First-principles data

## Al3Ir (space group P63/mmc)
PBEsol on rescaled r2SCAN geometries results
remark: not checked against measurements
area-normalized bulk ballistic conductance G_bal/A along [1-210] at 300 K: 0.268 ×10¹⁵ S/m²